{"formula": "hexagonal GaN", "case": "Zn–Zn defect pair (ZnGa–ZnGa), charge -1, spin 1/2, about Cs symmetry, nucleus: Ga with 4 N at 1.93 to 1.95 Å, 1.93 Å from the atom with the most spin", "xc": "HSE06", "remark": "the isotropic part lacks core polarization", "⁶⁹Ga principal hyperfine coupling constant (smallest in magnitude) [MHz]": -82.3, "intermediate-magnitude principal value of the ⁶⁹Ga hyperfine tensor [MHz]": -83.2, "⁶⁹Ga A-tensor eigenvalue of largest magnitude [MHz]": -87.9}